Crystal & Case & Theory & Remark & Total co-adsorption energy of the two molecules in the initial state, negative for binding [eV] & Reaction energy from the separated reactants to the separated products [eV] & ΔE_rxn (separated reactants → separated products, most favourable site found) [eV] & Energy of the adsorbed product state with respect to the separated reactants [eV] \\
\hline
α-cristobalite SiO2(101) with 4.9 single silanols per nm² & etch step (*O)3Si(OH) + H2O(g) + H2O(g) → (*O)2Si(OH)2 + *OH + H2O(g) (H2O breaking the Si-O back bond, with a second H2O as the proton's relay), 1.63 nm² cell & rev-vdW-DF2//r²SCAN+rVV10 & not checked against measurements & -1.42 & 0.43 & -0.06 & 0.08 \\